Calculated properties

Y<sub>4</sub>C<sub>5</sub> (space group Pbam) | r2SCAN+rVV10 | E<sub>form</sub> -0.5 eV per atom
CaC<sub>2</sub>O<sub>4</sub> (space group Pmna) | r2SCAN+rVV10 | E<sub>form</sub> -2.0 eV per atom [experiment: CaC2O4 (phase not stated): formation enthalpy -1360.6 kJ/mol (single crystal, 298 K)]